compound & symmetry & system & theory & remark & result \\
\hline
CH$_{4}$ adsorbed on bare Si(111), with adatoms and rest atoms (2×2) & - & molecular adsorbate, areal density 0.65 nm⁻² & r²SCAN+rVV10 & this method missed its lab check & binding energy to the surface (negative if bound) -0.19 eV \\
monoclinic ZrO$_{2}$ & P2$_{1}$/c & defect pair of a C atom occupying an O lattice site and a C atom occupying an O lattice site, charge +1, at a 3-fold site of O, C1 symmetry, atom: one of the defect's two C, with 1 C and 3 Zr as neighbours & r2SCAN & - & Einstein frequency along the stiffest axis (all other atoms fixed) 1183 cm⁻¹; Einstein wavenumber along the intermediate principal axis (all other atoms fixed) 533 cm⁻¹; lowest principal Einstein frequency of the atom with the rest of the lattice held fixed 374 cm⁻¹ \\
subsurface interstitial F under the Si-terminated ZrSi2(021) surface & - & axes c < a < b, the most weakly bound atom of an adsorbed layer of 9.8 F atoms/nm² (6 per cell), with the others left on the surface, most stable site up to 2.58 Å deep & RPBE on rescaled rev-vdW-DF2 geometries & the same calculation in rev-vdW-DF2 missed its lab check on pure metals; metastable, as a structure with a displaced host atom lies lower & ΔE vs. F(ads) 2.93 eV \\
hydroxylated HfO$_{2}$ (monoclinic) (001), 7.6 bridging OH/nm^2 & - & reaction O-H* + Ta(NMe2)5 → O-Ta(NMe2)4* + HNMe2 (first ligand exchange), in-plane supercell area 1.06 nm² & r²SCAN+rVV10 & not checked against measurements & adsorption energy before reaction (negative if bound) -1.21 eV; E(separated products) − E(separated reactants) -1.03 eV; reaction energy for the lowest-energy site found, between separated reactants and separated products -1.73 eV; energy change from separated reactants to products still adsorbed on the surface -1.27 eV; desorption energy of the gaseous product 0.23 eV \\
a-InGaZnO (In:Ga:Zn = 2:1:2) & - & O atom (neighbours Ga at 1.84 Å (which has 4 O), In at 2.13 Å (4 O), In at 2.19 Å (6 O); 3.82 Å from the defect) at an O vacancy holding one H (charge 0; as H on metal; the missing O was bonded to 2 In and 1 Zn; nearest metals Zn at 1.8 Å, In at 2.2 Å, In at 2.3 Å, Zn at 2.9 Å and Ga at 3.5 Å) & HSE06 on r²SCAN geometries & a learned potential made the glass; it may ionize in a larger cell; this form is never the stable one in HSE06 & atomic s spin population ρ$_{s}$ in the PAW sphere 0.011 electrons; p-electron spin moment of the atom within its PAW sphere 0.057 electrons \\
zinc-blende InP & F-43m & C on P's site next to O on P's site, charge 0, atom: C with 4 In at 2.18 to 2.26 Å, part of the defect & PBEsol ΔSCF on r²SCAN geometries & such values missed their lab check; one k-point can split like atoms by about 0.3 eV & C 1s core-level shift with respect to C_P in the -1 charge state 0.36 eV \\
(2×1) Si$_{0.5}$Ge$_{0.5}$(100) with one chlorine atom chemisorbed on each atom of the surface dimers & - & etch step (*Ge)(*Si)SiCl2 + HCl(g) → (*Ge)SiCl3 + *SiH (HCl breaking the Si-Si back bond; once the site has reacted with 1 HCl), A$_{cell}$ = 1.22 nm² & RPBE//r²SCAN+rVV10 & not checked against measurements; includes the strain of a crowded layer; one random arrangement of the alloy & reactant adsorption energy (negative if bound) 0.08 eV \\
alpha-Al$_{2}$O$_{3}$ & - & defect pair of a La atom occupying an Al lattice site and an O vacancy, charge +1, spin 1/2, about C1 symmetry, nucleus: La with 10 O at 2.15 to 3.00 Å, part of the defect, 2.99 Å from the atom with the most spin & HSE06 & - & spin density integrated over the atom's Voronoi cell 0.221 electrons; s contribution to the site's PAW-sphere spin magnetisation 0.011 electrons; atomic p spin population ρ$_{p}$ (PAW sphere) 0.031 electrons; d-projected spin magnetization within the atom's PAW sphere 0.083 electrons; f-projected spin magnetization within the atom's PAW sphere 0.013 electrons \\
amorphous Ga-Zn oxide (Ga:Zn = 1:5) & - & O atom (bonded to 5 Zn; 3.15 Å from the defect) at an O vacancy with one H 2.1 Å away (charge -1; as H on metal; the missing O was bonded to 1 Ga and 2 Zn; the metals nearest to the vacant site are Ga at 1.4 Å, Zn at 1.7 Å, Zn at 1.7 Å, Zn at 2.9 Å and Ga at 3.2 Å) & HSE06 on r²SCAN geometries & such values missed their lab check; a learned potential made the glass; metals trap two of the electrons, and in HSE06 such forms are almost never as stable as charge +1 & ¹⁷O C_Q -1.10 MHz \\
initially bare Al(111), then modified (added O: 7.3 per nm²) & - & recoil ejection of Al from the surface, kick along the outward normal to the Al atom, which has 8 Al-Al and 2 Al-O bonds to the surface and lies 0.70 Å below the highest atom, 0.83 nm² cell at 0 K & r²SCAN+rVV10 on r²SCAN geometries & the same calculation in r2SCAN missed its lab check on differences between elements' cohesive energies & energy to remove a neutral Al atom to infinity without relaxation 6.53 eV \\
(Sr, Ta):HfO$_{2}$, antipolar orthorhombic Pbca, Sr/(all cations) = 6.25%, Ta/(all cations) = 12.5% & - & 0 GPa, Hf$_{26}$Ta$_{4}$Sr$_{2}$O$_{64}$ quasirandom supercell, single configuration & HSE06 on r²SCAN+rVV10 geometries & not checked against measurements & HOMO energy relative to the polar Pca2_1 phase, anion-aligned 0.48 eV; E$_{CBM}$ − E$_{CBM}$(polar Pca21 phase), aligned at the anions -0.17 eV \\
pre-reactive complex in the gas-phase reaction of Ga(CH3)3 with (CH3)2NNH2 forming Ga(CH3N(CH3)NH)(CH3)2 and CH4 & - & singlet & ωB97X-D3(BJ) & - & hydrogen–carbon distance for the bond that the reaction forms 2.52 Å; MBO(H–C) for the bond formed during the reaction 0.03 \\